Na4GaI5 in C2/m, (100) surface, 6.6 Å film | SCAN (remark: doubtful: it includes the strain energy of another functional's geometry) | surface energy: 0.32 J/m2
La2FeAlO6 in I4/m, neutral iron vacancy (V_Fe), 40-site supercell | WC (remark: not the ground state) | M_tot per cell: 6 μ_B | maximum local spin moment: 1.720 μ_B
NiCu8Ga6 in R-3 | HSEsol | electronic density of states near the Fermi level (within about 0.4 eV): 0.233 states/eV per atom
La2FeSnO6 in R-3, substitutional zirconium impurity at the lanthanum site (Zr_La), 1-in-6 replacement | r²SCAN (remark: not the ground state) | calculated largest eigenvalue gap in the neighborhood of the Fermi level: 0.573 eV | calculated ε(lowest unoccupied) − ε(highest occupied): 0.039 eV
RuSeTe in P2_13, (001) facet, slab thickness = 9.2 Å | r²SCAN | surface energy: 0.96 J/m2
Rh4Zn3Sb in I4/mmm | r²SCAN | electronic density of states near the Fermi level (within about 0.4 eV): 0.251 states/eV per atom
Al2TeSe4 in I4/m | PBEsol (remark: doubtful) | electron effective mass: 0.25 m_e
hexagonal ZrO, substitutional boron impurity at the oxygen site (B_O), 1-in-18 replacement | r²SCAN | length of lattice vector a: 5.335 Å | c: 3.163 Å | average bond length at the dopant site (5 nearest neighbors): 2.275 Å | per-atom volume change ΔV/V0: 1.341 %
Ca3Pt4Si2 in C2/m, (010) facet, slab thickness = 6.4 Å | HSE06 | electronic density of states near the Fermi level (within about 0.2 eV): 0.338 states/eV per atom
YHfTiRh3 in I4/mmm | SCAN+rVV10 | electronic density of states near the Fermi level (within about 0.4 eV): 0.678 states/eV per atom
BaSrBi2O5 in Pnma | LDA (remark: doubtful: it includes the strain energy of another functional's geometry) | alloy formation enthalpy from the Pnma parent compounds Sr2Bi2O5 and Ba2Bi2O5: 7.924 meV atom⁻¹
ScIr6Si4 in P-6m2 | TM | electronic density of states near the Fermi level (within about 0.4 eV): 0.344 states/eV per atom
ordered PbS0.125Se0.875 in Pmmm, neutral sulfur antisite on the selenium site (S_Se) (site 2 of 4), pure-element reservoirs, 32-atom supercell | r²SCAN | formation energy: 0.02 eV
TiNi2Al5 in P2/m | r2SCAN+rVV10 | electronic density of states near the Fermi level (within about 0.4 eV): 0.547 states/eV per atom
AuCu2Sn4, (0001) film, about 9 Å thick (on the ordered crystal's own axes), with Bi for the outermost Sn | WC | electron work function: 4.27 eV
Y4Co4Ga in C2/m, (010) surface, 8.0 Å film | MACE-MPA-0 (machine-learned potential) | surface energy: 1.24 J/m2